Task: estimate the GGA-PBEsol result for a neutral As vacancy (next to 4 Ga) in InGa3N2As2 [Pm] (32-atom cell).
Answer: density of states within about 0.4 eV of the Fermi level 0.098 states/eV per atom